Simulation summary

compound	space group	system	functional	remark	result
sapphire (Al2O3)	-	Mg_Al–C_Al complex, charge +3, spin 3/2, about C1 symmetry, nucleus: Al with 6 O at 1.83 to 2.02 Å, 2.02 Å from the atom with the most spin	PBEsol on HSE06 geometries	the ground state is unsure; the isotropic part lacks core polarization	a_iso(²⁷Al) -10.2 MHz; ²⁷Al anisotropic hyperfine constant b (A∥ = a + 2b) -0.10 MHz
pristine (-111) facet of m-HfO2	-	one impact of a neutral 25 eV Br atom, normally incident, aimed 0.80 Å from O at depth 1.2 Å and 1.59 Å from Hf at depth 1.2 Å, substrate temperature 0 K, depths relative to the highest substrate atom, negative above it	r2SCAN molecular dynamics	one trajectory, not a mean	E_kin of the projectile at 1.2 fs 25.14 eV; E_kin of the projectile at 9.2 fs 25.31 eV; E_kin of the projectile at 17.3 fs 25.54 eV; E_kin of the projectile at 25.3 fs 25.20 eV; E_kin of the projectile at 33.5 fs 22.22 eV; E_kin of the projectile at 43.7 fs 11.94 eV
reaction Co(cyclo[CCHCHCHCH])(CO)2* → Co(CO)2* + cyclo[CCHCHCHCH]* on Co/Si-terminated CoSi2(110)	-	-	RPBE//rev-vdW-DF2	this method puts whole depositions too far uphill	ΔEr (each adsorbed species calculated separately) 0.00 eV
Si	Fd-3m	Te substituting for Si at the 90° Shockley partial, Burgers vector 1/6⟨112⟩, line along ⟨110⟩, glide plane (111), core structure: glide set, with the single-period reconstruction, one defect per 15.4 Å of line	dielectric-dependent r2SCAN hybrid on r2SCAN geometries	the same calculation in r2SCAN missed its lab check; the clean core has a lower form, which was corrected for	binding energy to the dislocation (positive = attractive) for a mid-gap Fermi level, charge state 0 at the core and +2 in the bulk 1.10 eV
In-Zn-O in the amorphous phase (In:Zn at. ratio 2:1)	-	H on metal at an O vacancy holding one H (charge +1)	r²SCAN	such values missed their lab check, which had only other elements; a learned potential made the glass; some sites aren't minima in HSE06; some sites include a lasting rearrangement of the glass	mean magnitude of the ²H quadrupolar coupling constant C_Q over 24 sites 0.052 MHz; magnitude of the ²H NQCC C_Q, lowest of 24 sites 0.022 MHz; largest absolute ²H quadrupole coupling constant C_Q among 24 sites 0.084 MHz; 1σ variation over 24 sites in the unsigned ²H NMR quadrupolar coupling C_Q 0.014 MHz; ²H quadrupole coupling constant magnitude C_Q averaged over the 15 sites where the ²H bonds to 2 In 0.053 MHz; average absolute quadrupolar coupling constant C_Q of H-2, 3 sites bonded to 2 In and 1 Zn 0.038 MHz
aqueous conversion of [Ti(C5H7O2)2(H2O)2]²⁺ (octahedral, singlet, ligand bound by 4 carbonyl O) to [Ti(C5H7O2)(C5H8O2)(OH)(H2O)]²⁺ (octahedral, singlet, ligand bound by 4 carbonyl O, protonated at C)	-	balanced by liquid water; ligand, in any protonation state: acetylacetonate	ωB97M-V/SMD//B3LYP-D4 with no outer waters	not checked against measurements	ΔG°(25 °C) -6.5 kJ/mol
amorphous In2O3	-	In atom (bonded to 6 O; to 5 O without the defect; 3.44 Å from the defect) at an O vacancy holding two H (charge 0; as two H on metals; the missing O was bonded to 3 In; nearest metals In at 2.2 Å, In at 2.3 Å, In at 2.4 Å, In at 3.2 Å and In at 3.2 Å)	r²SCAN	not checked against measurements; a learned potential made the glass; with the core hole its sign may differ	initial-state In 1s binding energy relative to the average for indium in the defect-free film -0.35 eV; ΔEB(In 1s, initial state) with respect to the same site in the defect-free cell -0.10 eV
the reaction SiF3I* → SiF3* + I* on Si-terminated Mo5Si3(110)	-	-	harmonic transition-state theory on r2SCAN+rVV10//rev-vdW-DF2	the same calculation in rev-vdW-DF2 missed its lab check on barriers	lg(k_fwd/s⁻¹) at 200 °C 10.1; lg(k_fwd/s⁻¹) at 300 °C 10.5; lg(k_fwd/s⁻¹) at 400 °C 10.8; log10 of the backward rate constant in site⁻¹ s⁻¹ at 300 °C and unit coverages -5.6; log₁₀ of the surface reaction probability per collision from the gas phase at 300 °C -2.3
OH-treated Ga dangling bond (N3 back-bonded) near the Si3N4/GaN interface on the polar faces	-	Si3N4/GaN interface 1, gallium-polar (0001) orientation of the GaN, 0.6 Å into the GaN	r²SCAN	one site in one model; the defect moves or rebonds away from this site; the site was built around H, so may be tight; a lower structure may be missing; the passivant also bonds to other atoms; its depth differs with its charge; not checked against measurements	binding energy (bound if positive) w.r.t. the free OH radical, n-type limit with EF at the CBM of GaN 4.75 eV
amorphous multicomponent oxide with In, Ga and Zn cations in a mole ratio of 1:3:2	-	Ga atom (bonded to 4 O at 1.87 to 1.92 Å), defect-free, melt-quenched sample 8	r2SCAN with semicore states	such values missed their lab check; a learned potential made the glass	⁷¹Ga NMR quadrupolar coupling parameter C_Q 43.7 MHz
reaction NiCp(NO)(g) + 1/2 Si2H6(g) → NiSi(s) + 4/5 CpH(g) + CO(g) + 1/10 H2(g) + NH3(g)	-	-	r2SCAN+rVV10//rev-vdW-DF2	this method missed its lab check, putting depositions too far uphill	ZPE-uncorrected reaction energy (electronic energies only) -3.12 eV; Gibbs free energy of reaction at 200 °C and 1 bar partial pressure of each gas -3.93 eV; Gibbs free energy of reaction at 300 °C and 1 bar partial pressure of each gas -4.12 eV; Gibbs free energy of reaction at 400 °C and 1 bar partial pressure of each gas -4.31 eV
low-cristobalite SiO2 (101) facet carrying trimethylsilyloxy groups at 2.4/nm² and OH at 2.4/nm²	-	O atom (in a molecule with no bond to the surface; bonded to H and C; donating an H bond to O) of intact adsorbed 2,2,6,6-tetramethyl-3,5-heptanedione (enol), surface coverage 0.61 nm⁻²	r2SCAN ΔSCF on r2SCAN+rVV10 geometries	not checked against measurements; one of several forms of this termination	core-level O 1s binding-energy shift (relative to O bonded to H and C in gaseous Hthd) -0.01 eV; initial-state part of the O 1s shift (relative to O bonded to H and C in gaseous Hthd) 0.75 eV; final-state (screening) part of the O 1s shift (relative to O bonded to H and C in gaseous Hthd) -0.76 eV
the reaction AlHF2* → AlF2* + H* on Pt(111)	-	-	rev-vdW-DF2	this method missed its lab check; the saddle is mainly another motion than the bond's breaking	intrinsic activation energy of the surface step, from the adsorbed reactant 0.00 eV; ETS relative to the gas-phase reactant -0.90 eV
bare (100)-oriented ZrN surface	-	ordered monolayer of the thiol C18H38S (R-SH → RS* + ½ H2, R = octadecyl)	rev-vdW-DF2	this kind of calculation missed its lab check	surface coverage that minimizes the energy per molecule (out of 3.18, 3.82 and 4.77) 3.82 molecules/nm²
amorphous In-Ga-Zn oxide (In:Ga:Zn = 1:1:2)	-	O atom (bonded to 1 In and 2 Ga; 3.57 Å from the defect) at an O vacancy with one H 2.4 Å away (charge -1; as H on metal; the missing O was bonded to 1 In, 1 Ga and 2 Zn; the metals nearest to the vacant site are Zn at 1.5 Å, Zn at 1.6 Å, In at 2.0 Å, Ga at 3.0 Å and Ga at 3.6 Å)	HSE06 on r2SCAN geometries	such values missed their lab check; a learned potential made the glass; it may ionize in a larger cell; metals trap two of the electrons, and in HSE06 such forms are almost never as stable as charge +1; includes a lasting rearrangement of the glass	¹⁷O quadrupole coupling C_Q (eQV_zz/h) 4.32 MHz
reaction W((CH3)3CN)2(N(CH3)2)2(g) → W(s) + 2 CH3C(CH2)CH3(g) + 2 C2H2(g) + 5 H2(g) + 2 N2(g)	-	-	ωB97M(2) with measured sublimation enthalpies	the same calculation in ωB97M-V missed its lab check	298 K reaction enthalpy 7.07 eV